## In6AsP2Sb3 [#12]
DFT-PBEsol results
remark: without LO-TO splitting
ω_max(Γ): 230 cm-1

## α-AgGaO2 [R-3m], +1.5% shear strain between [11-20] and [0001]
DFT-HSE06 results
lowest Γ-point phonon frequency excluding acoustic modes (imaginary reported as negative): 80.83 cm-1

## potassium sodium copper selenide KNaCu2Se2 [#164]
DFT-PBEsol results
formation energy per atom: -0.63 eV per atom

## cesium ytterbium chloride Cs2YbCl4 [#139], (001) plane strained biaxially by +0.75%
r2SCAN50 results
remark: doubtful: the step to a band edge, which was taken from another method's bands, may not hold here
calculated E_gap: 6.92 eV

## Au2Ag3 [R-3m]
DFT-PBEsol results
cell volume per atom: 16.8 Å^3/atom

## Ba2ScAsO6 [#225]
DFT-r2SCAN results
cell volume per atom: 12.9 Å^3/atom

## Gd4P3Sb [Cmmm]
DFT-r2SCAN results
longitudinal wave velocity of the polycrystalline aggregate: 4.639 km s⁻¹
polycrystalline transverse sound velocity: 2.765 km s⁻¹
Debye temperature from elastic wave velocities: 310.2 K

## AlB2-type TiB2 [P6/mmm]
RPA@r2SCAN results
formation energy per atom: -1.05 eV per atom
lab value: formation enthalpy -292.6 kJ/mol (298 K)

## CaHOAt [C2/m]
DFT-PBEsol results
conduction-band effective mass: 0.23 mₑ

## Sr2Ni2Ru2Si3Ge [#5]
PET-OMat-S (machine-learned potential) results
lowest Γ-point phonon frequency excluding acoustic modes (imaginary reported as negative): 104.8 cm-1

## CaBiPO6 [#149]
DFT-r2SCAN results
cell volume per atom: 12.4 Å^3/atom

## WSeCl4 [#2]
PET-OMAD-S+D3(BJ) (machine-learned potential) results
G_Hill: 9.93 GPa
Young's modulus E in the Hill approximation: 24.97 GPa
Voigt-Reuss-Hill Poisson ratio ν_VRH: 0.257